First-principles data

When Ga_Si near the SiO2/Al0.25Ga0.75N heterointerface on the polar faces (amorphous SiO2 on Al0.25Ga0.75N(0001) (metal polarity), interface 1, 3.7 Å into the SiO2, O coordination 4) is calculated with HSE (remark: one site in one model), the net spin magnetic moment in charge state -1 is 0.00 μ_B, the Ga–O bond length, the shortest bond of the Ga atom, in charge state -1 is 1.741 Å and the IAO charge of the Ga atom, charge state -1 is 1.29 e.
We ran HSE on the Ge_Zr-Y_Zr associate in monoclinic zirconia (charge 0, spin 1/2, about C1 symmetry, nucleus: O with 3 Zr at 2.12 to 2.18 Å and 1 O at 2.20 Å, with the most spin) (remark: a lower, rearranged state exists) and found that its ¹⁷O isotropic hyperfine coupling constant is -64.4 MHz, its uniaxial hyperfine constant b of the oxygen-17 nucleus (A∥ = a + 2b) is -85.3 MHz, its quadrupolar coupling constant χ of oxygen-17 is -7.98 MHz, its η_Q is 0.17, its site spin magnetisation (Voronoi-cell integration) is 0.527 electrons and its net s-electron spin within the atom's projector augmented-wave sphere is 0.011 electrons.
When the homogeneous gas-phase protolytic reaction between Ta(CH3O)Br4 and CH3OH producing Ta(CH3O)2Br3 and HBr is calculated with PBE0-D3(BJ)//ωB97X-D3(BJ) (remark: the same calculation in ωB97M-V missed its lab check on transition metals' reaction enthalpies), the ΔH_r(T = 298 K) is -27.8 kJ mol⁻¹.
When a primary knock-on fluorine atom in AlF3 (aluminum fluoride) (176-atom α-AlF3 supercell at 0 K, 2-fold Al-coordinated recoil atom, v ∥ [0.86 0.14 -1 0.32], 29° to the nearest bond, b = 0.9 Å for the Al atom 1.6 Å ahead, one trajectory, T_recoil = 29.7 eV) is calculated with r2SCAN molecular dynamics, the E_pot(t = 29.95 fs) − E_pot(perfect crystal) is 15.06 eV, the E_pot(t = 46.52 fs) − E_pot(perfect crystal) is 18.37 eV, the E_pot(t = 69.41 fs) − E_pot(perfect crystal) is 18.75 eV, the E_pot(t = 101.11 fs) − E_pot(perfect crystal) is 17.33 eV, the E_pot(t = 151.93 fs) − E_pot(perfect crystal) is 16.09 eV and the E_pot(t = 226.25 fs) − E_pot(perfect crystal) is 14.08 eV.
We ran HSE on interstitial Cu near the a-SiO2/a-InGaZnO4 interface (0.2 Å into the amorphous InGaZnO4 from interface 2, bonded to 4 O at charge +3, bonded to 2 O at charge +1, Fermi level at the VBM of amorphous InGaZnO4, against fcc Cu) (remark: one site in one model; not converged with the cell's size; a hybrid's energy for a metal is a doubtful reference; not checked against measurements) and found that its formation energy for a defect charge of +3 is -3.77 eV and its formation energy for a defect charge of +2 is -4.07 eV.
When the Mg_Hf-Nb_Hf associate in monoclinic hafnium oxide in P2_1/c (charge 0, spin 1/2, about C1 symmetry, nucleus: O with 1 Mg at 2.17 Å and 2 Hf at 2.17 to 2.23 Å, with the most spin) is calculated with r2SCAN on HSE06 geometries (remark: this charge is never the stable one), the quadrupolar coupling constant χ of oxygen-17 is -13.2 MHz and the site spin magnetisation (Voronoi-cell integration) is 0.769 electrons.
When an unsupported orthorhombic SnO2(100) film (α-PbO2 type, Pbcn, 3 cation layers) (pristine surface, indexed using lattice parameters 4.7, 5.7 and 5.2 Å) is calculated with r2SCAN+rVV10 (remark: not checked against measurements), the longitudinal surface stress along the 5.23 Å edge of the surface cell (negative if compressive) is -2.67 N/m, the diagonal component of the surface stress tensor perpendicular to the 5.23 Å lattice vector (tension taken as positive) is -1.20 N/m and the magnitude of the surface shear stress along the 5.23 Å cell edge is 0.00 N/m.
We ran r2SCAN with HSE06 band edges on the point defect Ag_i in CaF2 (calcium fluoride) in Fm-3m (remark: a lower state may be missing; the guest may have taken a host atom's site; less sure for a partly filled d or f shell; the host's gap may be too narrow) and found that its ε(+/−) − E_v is 7.42 eV and its E_c − ε(+/−) is 2.02 eV.
When SiMe3(NHSiMe3) adsorbed on bare bixbyite Y2O3(111) (non-dissociative adsorption, θ = 0.52 nm⁻²) is calculated with r2SCAN+rVV10, the E_def(surface) is 0.07 eV, the E_def(adsorbate) is 0.18 eV, the interaction energy (E_int) of the distorted fragments, adsorbate and surface is -1.83 eV and the E_c^nl contribution to E_ads is -0.66 eV.
We ran HSE on Be on Si's site in 3C-SiC in F-43m (3C polytype, charge 0, spin 1, about C2v symmetry, nucleus: Si with 4 C at 1.87 to 1.90 Å, 1.87 Å from the atom with the most spin, mean of 4 alike) (remark: the isotropic part lacks core polarization) and found that its isotropic ²⁹Si hyperfine parameter A_iso is 12.4 MHz and its ²⁹Si anisotropic hyperfine parameter b (with A∥ = a + 2b) is -0.54 MHz.
We ran optB88-vdW//rev-vdW-DF2 on the reaction CH2CC* → CHCC* + H* on Si/Ti-terminated Ti5Si3(0001) (remark: the same calculation in rev-vdW-DF2 missed its lab check; the program warned about an electronic state) and found that its E_TS − E_IS, with the adsorbed reactant as initial state is 0.97 eV.
When the formation of MoBr3 and SiBrCl3 from MoBr4 and SiCl3 via gas-phase abstraction is calculated with transition-state theory with Eckart tunneling on PW6B95-D3(BJ)//ωB97X-D3(BJ) (remark: not checked against measurements; overstated, as the saddle lies below the reactants), the log10 of the high-pressure-limit rate constant (cm³ molecule⁻¹ s⁻¹) at 100 °C is -12.2, the log10 of the high-pressure-limit rate constant (cm³ molecule⁻¹ s⁻¹) at 200 °C is -12.9, the log10 of the high-pressure-limit rate constant (cm³ molecule⁻¹ s⁻¹) at 300 °C is -13.4 and the log10 of the high-pressure-limit rate constant (cm³ molecule⁻¹ s⁻¹) at 400 °C is -13.7.
We ran RPBE on rescaled r2SCAN geometries on a substrate-free layer, 1.28 nm thick, parallel to the (100) plane of NiSi (nickel monosilicide) in Pnma (20 atomic layers, Si termination top and bottom, bulk-truncated d_12(Si–Ni) = 0.87 Å, ordered Cl adatoms (5.4 nm⁻²) on the top face only, 300 K, I ∥ [001]) (remark: not checked against measurements) and found that its ballistic conductance per unit width for a Fermi level shift of -0.2 eV is 5.40 G₀/nm, its ballistic conductance per unit width for a Fermi level shift of -0.1 eV is 5.02 G₀/nm, its ballistic conductance per unit width for a Fermi level shift of +0.1 eV is 5.48 G₀/nm and its ballistic conductance per unit width for a Fermi level shift of +0.2 eV is 6.22 G₀/nm.
When ZrO2, tetragonal, S.G. P42/nmc, cation sites 12.5% La and 6.25% Mo (zero stress, one Zr26La4Mo2O64 special quasirandom structure (SQS)) is calculated with r2SCAN+rVV10 (remark: not checked against measurements; the tetragonal cell is distorted, and is tetragonal only on average), the VRH bulk modulus is 77 GPa and the G_H is 36 GPa.
We ran PBEsol on rescaled r2SCAN geometries on a free-standing 0.6 nm diameter [110] nanowire of HfN in Fm-3m (8 atoms per repeat, as Hf4N4, 300 K, current along the wire) (remark: not checked against measurements) and found that its G_ball (ΔE_F = -0.2 eV) is 1.59 G₀, its G_ball (ΔE_F = -0.1 eV) is 1.50 G₀, its G_ball (ΔE_F = +0.1 eV) is 1.38 G₀ and its G_ball (ΔE_F = +0.2 eV) is 2.73 G₀.
We ran r²SCAN on an ordered substitutional alloy with Mg occupying 1/16 of the Mo sites in Mo (molybdenum) in Im-3m (neutral Mo15Mg supercell, space group Pm-3m, uniaxial tension along [100], transverse stresses relaxed) and found that its transverse strain perpendicular to the loading direction and to [010] at 13.6% tensile strain is -3.7 %, its transverse strain perpendicular to the loading direction and to [010] at 15% tensile strain is -4.2 % and its transverse strain perpendicular to the loading direction and to [010] at 17.5% tensile strain is -5.2 %.
We ran transition-state theory on RPBE//r2SCAN+rVV10 on the reaction N-Zr(NH2)(NMe2)2* + NH3 → N-Zr(NH2)2(NMe2)* + HNMe2 (co-reactant's ligand exchange; following N-H* + Zr(NMe2)4 → N-Zr(NMe2)3* + HNMe2 and then N-Zr(NMe2)3* + NH3 → N-Zr(NH2)(NMe2)2* + HNMe2; the grafted Zr is bonded to one NH and one NH2 of the surface) on β-Si3N4(0001) functionalized with 6.0 NH2 and 6.0 NH per square nanometer (1.50 nm² supercell) (remark: r2SCAN+rVV10 missed its lab check on barriers) and found that its log10 of the pseudo-first-order rate constant (s⁻¹) for reaction of a free site with the gas at 1 Torr and 100 °C is -4.4, its log10 of the pseudo-first-order rate constant (s⁻¹) for reaction of a free site with the gas at 1 Torr and 200 °C is -2.9, its log10 of the pseudo-first-order rate constant (s⁻¹) for reaction of a free site with the gas at 1 Torr and 300 °C is -2.0, its log10 of the pseudo-first-order rate constant (s⁻¹) for reaction of a free site with the gas at 1 Torr and 400 °C is -1.3, its lg(k/s⁻¹) for passage over the barrier from the adsorbed state at 100 °C is 4.1 and its lg(k/s⁻¹) for passage over the barrier from the adsorbed state at 200 °C is 6.0.
When the reaction Al-O + HCl → Al-Cl + H-O of one molecule with one Al-O bond in Al2SiO5 glass (lowest of all such bonds tested) is calculated with r2SCAN+rVV10 (remark: this method missed its lab check on reaction energies; a learned potential made the glass; the search is unsure in glasses with a metal; the attacked bond doesn't fully break), the energy of the product minus that of the free molecule plus the empty glass is -1.19 eV.
We ran HSE on the point defect Nb_Ge in Ge (germanium) (neutral charge state, 1 unpaired electron, off-site Nb, resembling a vacancy–interstitial pair) (remark: rough, as its electronic state depends on the k-points) and found that its on-site force constant of Nb along the softest direction is 11.3 eV/Å², its Nb self-force constant in the principal direction of intermediate stiffness is 12.1 eV/Å² and its largest eigenvalue of the on-site force-constant matrix of Nb is 16.6 eV/Å².
We ran RPBE on r2SCAN geometries on a primary knock-on sulfur atom in WS2 (tungsten disulfide) (2H, bonded to 3 W, 150 atoms at 0 K, r2SCAN+rVV10 lattice, kick [-0.11 -0.89 1 -0.55], 104° off bond, 1.1 Å impact parameter with the S atom 4.7 Å ahead, one run after a 15.7 eV kick) (remark: not checked against measurements) and found that its max. PE over trajectory frames (perfect lattice taken as zero) is 11.82 eV.
When the CHF3 adsorption complex on clean Ni(111) (non-dissociative adsorption, θ = 1.20 nm⁻²) is calculated with vdW-DF2 (remark: the same calculation in r2SCAN+rVV10 missed its lab check), the E_slab+ads − E_slab − E_ads,free is -0.18 eV.
When CH3C(CH2)NH2 adsorbed on the Co/Si-terminated CoSi2(110) surface is calculated with rev-vdW-DF2, the adsorption-induced change in zero-point energy is 0.06 eV, the net adsorbate charge (Bader partitioning of the electron density) is -1.08 e, the adsorbate-induced work function change, one adsorbate per 1.21 nm² is -0.80 eV and the largest harmonic frequency of the adsorbed species is 3374 cm-1.
When an ordered monolayer of the carboxylic acid C7H5F9O2 (R-COOH → RCOO* + H*, R = 1H,1H,2H,2H-perfluorohexyl, H* on a surface anion) on bare (101) surface of anatase TiO2 (packing density 2.58 molecules/nm², 1 per supercell) is calculated with r2SCAN+rVV10 on rev-vdW-DF2 geometries (remark: not checked against measurements), the reaction energy per molecule relative to the uncoated surface and gas-phase molecules (negative = favorable) is -2.04 eV.
When the Au_Si-B_Si associate in Si (silicon) (energetically preferred configuration in each charge state) is calculated with r²SCAN (remark: the spin is unsure; the pair may not be bound), the relaxation volume (charge state -1, electron reservoir at the VBM) is -13.8 Å3, the relaxation volume for q = -1, E_F at the CBM is -11.0 Å3, the slope of defect formation energy vs. (001) biaxial tensile strain, charge state -1, Fermi level at VBM is 106 meV/%, the dE_f/dε for uniaxial stress ∥ [110] (ε > 0 in tension, q = -1, E_F = E_VBM, min. over orientations) is 42 meV/% and the upper limit over orientations of the formation energy vs. tensile strain slope, uniaxial stress along [110], charge -1, Fermi energy at the valence band edge is 58 meV/%.
When a lone Sn ad-atom directly on ZrN(100), with no layer in between (adsorbed without reacting with the surface) is calculated with GGA-PBEsol (remark: the same calculation in r2SCAN+rVV10 missed its lab check; the program warned about an electronic state), the E_b = E_slab + E_atom − E_slab+atom is 3.70 eV.
When a shorted capacitor of wurtzite Al0.67Sc0.33N (0001) between Mo(110) electrodes (8 cation planes thick, ordered alloy with zigzag chains of the rarer cation, bcc Mo strained to fit the film, abrupt single-domain model, with Nb in place of the metal of the electrode's first plane at its top interface, polarized toward the top interface, at the interface that the polarization points away from) is calculated with r2SCAN+rVV10 (remark: not checked against measurements), the interlayer spacing between the last cation layer of the film and the first electrode layer is 2.55 Å, the interface-plane rumpling on the electrode side is 0.29 Å, the QTAIM charge per unit area on the closer half of the electrode is 3.39 e/nm², the mean N Bader charge (outermost N sites of the film) is -2.01 e and the maximum height of the film's N atoms above its outermost cation plane is 0.86 Å.
We ran RPBE ΔSCF on r2SCAN+rVV10 geometries on a C atom (bonded to 3 H and C; one of 8 alike) of intact adsorbed Ti(OiPr)4 on bare cubic TaN(100), distorted (coverage 0.65 per nm²) (remark: its lab check passed, but had no case like this; the thin slab distorts; the surface is metastable, as it has a lower form; the slab is probably too thin, so it may be 0.4 eV off; the hole is probably overscreened in this small cell) and found that its binding energy of the C 1s photoemission line (zero at the Fermi level, calibrated using one measured line) is 285.72 eV.
We ran GGA-PBEsol on the 8-formula-unit SrTiO3 perovskite supercell with 1 Na substituted for Sr and 1 Ta for Ti (single SQS realization, lattice and atoms fully relaxed at zero pressure, Cm, axes a_pc ≤ b_pc ≤ c_pc) (remark: not checked against measurements; the cell is polar, so this may be a frozen ferroelectric's response; omits the quantum motion that keeps real SrTiO3 non-polar; includes local shifts around the defects) and found that its ionic polarization calculated from formal charges is 14.6 μC/cm2.
We ran B3LYP-D4/C-PCM with no outer waters on [Sn(C6H6O7)(H2O)](aq) (distorted seesaw, singlet, ligand bound by 1 alcohol OH and 2 carboxyl O, protonated at carboxyl O and coordinated alcohol O; ligand, in any protonation state: citrate) and found that its harmonic wavenumber of the highest-frequency mode is 3816 cm-1.
We ran r²SCAN on an O vacancy with added NH near the interface of nitrided SiO2 on the polar faces of 4H-SiC (depth 0.9 Å in the nitrided amorphous SiO2 from interface 1 with the Si-face (0001) 4H-SiC) (remark: one site in one model; the passivant doesn't stay bonded at the defect; includes a wider rearrangement of the stack; its rebonding leaves an atom further out short of a bond; the same calculation in HSE06 missed its lab check) and found that its E_t − E_v (+2/0), 4H-SiC is 0.47 eV.
When the Ge_Al-La_Al associate in α-alumina in R-3c (energetically preferred configuration in each charge state) is calculated with HSE (remark: not checked against measurements), the relaxation volume (charge state +2, electron reservoir at the VBM) is 20.3 Å3 and the relaxation volume for q = +2, E_F at the CBM is 36.7 Å3.
We ran DD-r2SCAN + one-dimensional multiphonon theory with HSE06 coupling on the point defect Pb_Zn in ZnSe (zinc selenide) (M_tot = 0 μ_B at q = +2, M_tot = 1 μ_B at q = +1) (remark: other routes probably dominate; such values missed their lab check badly, and real capture can be far faster) and found that its direct nonradiative multiphonon hole capture cross section at room temperature, initial charge state +1 is 1e-20 cm².